Si2Cl6 adsorbed on TiN(111), with a full layer of O in the places of the next N, and H on one O in three (coverage 1.08 per nm², intact) was studied in vdW-DF2 (remark: not checked against measurements; an idealized termination), where its ΔE_ads (negative means binding) equals -0.65 eV. Ni(CO)4 adsorbed on Ni(111) was studied in rev-vdW-DF2 (remark: this method missed its lab check; some starts fell apart, so it may be short-lived), where its binding energy to the surface (negative if bound) equals -2.75 eV and its E_form using solid Ni and CH₄, H₂O and H₂ gases as references equals 5.41 eV. Si(CH₃)₃(OC(CH₃)(CHC(CH₃)(O))) on Ru(0001) was studied in optB88-vdW//rev-vdW-DF2 (remark: the same calculation in rev-vdW-DF2 missed its lab check), where its binding energy to the surface (negative if bound) equals -2.55 eV and its reaction energy of formation from gaseous CH₄, H₂O, SiH₄ and H₂ equals 2.98 eV. Within HSE06-D3//r2SCAN+rVV10, atomic H adsorbed on 4H-SiC(0001), with one OH on each top Si atom (coverage 1.02 per nm²) (remark: not checked against measurements; an idealized termination) is found to have a ΔE_ads (negative means binding) of -0.02 eV and an adsorption energy with respect to 1/2 H₂(g) of 2.24 eV.